DFT results

Calculations on LuCuMo2O8 in P-1 with r²SCAN yield a V/N of 12.4 Å3/atom.
Calculations on FeMnF8 in C2/m, monoclinic with r2SCAN+U yield a V/N of 12.0 Å3/atom.
Calculations on ScLiRb2Br6 in Fm-3m, cubic with r²SCAN yield a V/N of 30.9 Å3/atom.
Calculations on Cs2MgFe(CN)6 in Fm-3m with r2SCAN+rVV10 yield a V/N of 17.2 Å3/atom.